DFT results

r²SCAN + SOC predicts that C₆H₁₃N₃O₉S₂ (P1̄, #2) has an Eg (r2SCAN+SOC) of 3.28 eV.